DFT results

Ta2Si in I4/mcm, free-standing 0.29 nm thick (110) film, 3 atomic layers, both faces Ta-terminated and cut 0.75 Å above the next Si layer by r2SCAN meta-GGA (remark: the relaxation wasn't fully converged; magnetic here, unlike the bulk, perhaps spuriously) → relaxed d_1,2 (top layer = 1) 0.509 angstrom, relaxed d_2,3 (top layer = 1) 0.488 angstrom